Crystal; Space group; Case; Theory; Remark; Result
4H-SiC; P6_3mc; complex formed by a carbon-on-silicon antisite and chlorine substituting for carbon, lowest-energy structure taken separately for each charge; r2SCAN; not checked against measurements; "lowest principal value of the elastic dipole (positive if it expands the crystal) (charge +3, Fermi level at the valence band top) -10.1 eV; middle principal value of the elastic dipole (positive if it expands the crystal) (charge +3, Fermi level at the valence band top) 4.0 eV; highest principal value of the elastic dipole (positive if it expands the crystal) (charge +3, Fermi level at the valence band top) 16.3 eV"
rutile SnO2; -; sulfur substituting for oxygen, lowest-energy structure taken separately for each charge; DD-r2SCAN; not checked against measurements; "lowest principal value of the elastic dipole (positive if it expands the crystal) (charge 0) 5.3 eV; middle principal value of the elastic dipole (positive if it expands the crystal) (charge 0) 19.3 eV; highest principal value of the elastic dipole (positive if it expands the crystal) (charge 0) 30.2 eV"
wurtzite GaN; P6_3mc; complex formed by fluorine substituting for nitrogen and germanium substituting for gallium, lowest-energy structure taken separately for each charge; HSE06; "the pair may not be bound; not checked against measurements"; "lowest principal value of the elastic dipole (positive if it expands the crystal) (charge +3, Fermi level at the valence band top) 5.4 eV; middle principal value of the elastic dipole (positive if it expands the crystal) (charge +3, Fermi level at the valence band top) 13.6 eV; highest principal value of the elastic dipole (positive if it expands the crystal) (charge +3, Fermi level at the valence band top) 14.2 eV"
bixbyite Sc2O3; -; complex formed by aluminum substituting for scandium and nitrogen substituting for oxygen, lowest-energy structure taken separately for each charge; r2SCAN; "the pair may not be bound; not checked against measurements"; "lowest principal value of the elastic dipole (positive if it expands the crystal) (charge -1, Fermi level at the valence band top) -6.7 eV; middle principal value of the elastic dipole (positive if it expands the crystal) (charge -1, Fermi level at the valence band top) -6.3 eV; highest principal value of the elastic dipole (positive if it expands the crystal) (charge -1, Fermi level at the valence band top) -3.5 eV"
diamond cubic Si; -; complex formed by boron at a substitutional site and selenium at a substitutional site, lowest-energy structure taken separately for each charge; HSE06; -; "lowest principal value of the elastic dipole (positive if it expands the crystal) (charge 0) -8.1 eV; middle principal value of the elastic dipole (positive if it expands the crystal) (charge 0) -8.1 eV; highest principal value of the elastic dipole (positive if it expands the crystal) (charge 0) -5.7 eV"
α-Al2O3; R-3c; complex formed by calcium substituting for aluminum and nitrogen substituting for oxygen, lowest-energy structure taken separately for each charge; DD-r2SCAN; not checked against measurements; "lowest principal value of the elastic dipole (positive if it expands the crystal) (charge 0) 18.5 eV; middle principal value of the elastic dipole (positive if it expands the crystal) (charge 0) 23.2 eV; highest principal value of the elastic dipole (positive if it expands the crystal) (charge 0) 32.4 eV"
wurtzite ZnO; P63mc; N on O's site next to interstitial Li, in its lowest form at each charge; r2SCAN; not checked against measurements; "lowest principal value of the elastic dipole (positive if it expands the crystal) (charge +1, Fermi level at the valence band top) 4.2 eV; middle principal value of the elastic dipole (positive if it expands the crystal) (charge +1, Fermi level at the valence band top) 6.7 eV; highest principal value of the elastic dipole (positive if it expands the crystal) (charge +1, Fermi level at the valence band top) 7.0 eV"
cubic Y2O3; Ia-3; complex formed by indium substituting for yttrium and an yttrium vacancy defect, lowest-energy structure on the migration pathway; r2SCAN; "a rival form or path lies close; not checked against measurements"; "lowest principal value of the elastic dipole (positive if it expands the crystal) (charge -3, Fermi level at the valence band top) 4.4 eV; middle principal value of the elastic dipole (positive if it expands the crystal) (charge -3, Fermi level at the valence band top) 6.1 eV; highest principal value of the elastic dipole (positive if it expands the crystal) (charge -3, Fermi level at the valence band top) 15.6 eV"
Si2N2O; Cmc2_1; complex formed by aluminum substituting for silicon and an interstitial hydrogen atom, lowest-energy structure taken separately for each charge; r2SCAN; "the pair may not be bound; not checked against measurements"; "lowest principal value of the elastic dipole (positive if it expands the crystal) (charge -2, Fermi level at the valence band top) 4.2 eV; middle principal value of the elastic dipole (positive if it expands the crystal) (charge -2, Fermi level at the valence band top) 15.3 eV; highest principal value of the elastic dipole (positive if it expands the crystal) (charge -2, Fermi level at the valence band top) 17.4 eV"
cubic diamond (C); -; complex formed by magnesium at a substitutional site and oxygen at a substitutional site, lowest-energy structure taken separately for each charge; r2SCAN; -; "lowest principal value of the elastic dipole (positive if it expands the crystal) (charge -2, Fermi level at the valence band top) 17.7 eV; middle principal value of the elastic dipole (positive if it expands the crystal) (charge -2, Fermi level at the valence band top) 29.0 eV; highest principal value of the elastic dipole (positive if it expands the crystal) (charge -2, Fermi level at the valence band top) 60.3 eV"
HfZrO4; Pc; complex formed by nitrogen substituting for oxygen and strontium substituting for hafnium, atomically ordered alloy, global-minimum geometry for each charge state q; DD-r2SCAN; not checked against measurements; "lowest principal value of the elastic dipole (positive if it expands the crystal) (charge +1, Fermi level at the valence band top) 14.5 eV; middle principal value of the elastic dipole (positive if it expands the crystal) (charge +1, Fermi level at the valence band top) 18.7 eV; highest principal value of the elastic dipole (positive if it expands the crystal) (charge +1, Fermi level at the valence band top) 27.5 eV"
anatase TiO2; -; interstitial silver atom, lowest-energy structure on the migration pathway; HSE06; "the supercell may bias an open shell's anisotropy; not checked against measurements"; "lowest principal value of the elastic dipole (positive if it expands the crystal) (charge +2, Fermi level at the valence band top) 11.1 eV; middle principal value of the elastic dipole (positive if it expands the crystal) (charge +2, Fermi level at the valence band top) 17.9 eV; highest principal value of the elastic dipole (positive if it expands the crystal) (charge +2, Fermi level at the valence band top) 17.9 eV"